First-principles data

Formula & Symmetry & System & Functional & Remark & Surface energy [J/m²] & measured \\
\hline
InAlNSb & P3m1 & (112̄0) surface plane, film thickness 3.9 Å & r2SCAN+SOC & doubtful: it includes the strain energy of another functional's geometry & 0.19 & - \\
skutterudite RhSb₃ & - & (110) surface plane, film thickness 16.3 Å & PET-OMat-S+D3(BJ) (machine-learned potential) & - & 1.29 & - \\
fluorite-type CoSi₂ & - & (110) surface plane, film thickness 7.5 Å & rev-vdW-DF2 & doubtful: it includes the strain energy of another functional's geometry & 1.96 & - \\
fcc Au & - & (311) surface plane, film thickness 13.8 Å & PBE+D3(BJ) & doubtful: it includes the strain energy of another functional's geometry & 1.53 & Au (fcc, Fm-3m): mean surface energy = 1.4 J/m² \\
PdSe₂ (palladium selenide) & Pa3̄ & (001) surface plane, film thickness 9.3 Å & PET-OMAD-S (machine-learned potential) & - & 0.32 & - \\
TaNb₂P₃ (tantalum niobium phosphide) & P6̄m2 & (112̄0) surface plane, film thickness 5.0 Å & GGA-PBE & - & 2.28 & - \\
PdNiSi₂ (palladium nickel silicide) & Pmc2₁ & (010) surface plane, film thickness 5.8 Å & GGA-PBEsol & - & 2.01 & - \\
ferroelectric NaNO₂ & - & (010) surface plane, film thickness 10.8 Å & GGA-PBE & doubtful: it includes the strain energy of another functional's geometry & 0.32 & - \\